Calculated properties

At the r2SCAN+rVV10 level, tetragonal YSbSe in I4/mmm shows a total magnetic moment per atom of 0.0 μB/atom.
At the r2SCAN+rVV10 level, a (01-12)-oriented trigonal Th2N2Se surface in P-3m1 shows a surface energy of 1.2 J/m2.
According to GGA-PBE, a (0001)-oriented hexagonal LiIr3 surface in P-6m2 has an electron work function of 2.0 eV.
According to r2SCAN+rVV10, tetragonal ordered Cs0.5Rb0.5H in P4/mmm has a hydrogenic acceptor ionization energy E_A of 84.44 meV, an a_B* of a hydrogen-like acceptor of 7.8 Å, a donor level depth E_C − E_D (hydrogenic model) of 63.67 meV, an orbit radius of a donor electron in the hydrogenic model of 10.2 Å and a total (electronic + ionic) dielectric constant ε_0 for screening of a point charge of 10.9.
At the r²SCAN level, SrHgO2 in R-3m shows a density of 6.58 g/cm3, a formation energy with respect to competing phases of -161 meV/atom and a cohesive energy of the solid of 3.84 eV/atom.
According to r²SCAN, hexagonal close-packed Zn has a total magnetic moment per atom of 0.0 μB/atom.
At the PBEsol level, Si: silicon with 3 As added and 2 Si removed, in charge state +2, structure dc3a35 shows an E_rel (start = 0) of -0.19 eV.
At the HSE level, monoclinic HgV2O6 in C2/m shows a calculated E_gap of 3.2 eV.